First-principles data

[DFT (PBE)] ordered Hf0.5Ti0.5N [P4/mmm] (remark: doubtful: it includes the strain energy of another functional's geometry): formation energy = -1.71 eV/atom
[vdW-DF] titanium(III) nitride (remark: doubtful: it includes the strain energy of another functional's geometry): formation energy = -1.92 eV/atom; vs experiment: formation enthalpy -336 kJ/mol (NaCl type, 298 K)
[RPBE] monoclinic indium orthotantalate (remark: doubtful: it includes the strain energy of another functional's geometry): formation energy = -2.20 eV/atom
[DFT (r2SCAN)] zinc metatitanate [Pna2_1]: formation energy = -2.59 eV/atom; vs experiment: ZnTiO3 (R-3): formation enthalpy -309.1 kcal/mol (298 K)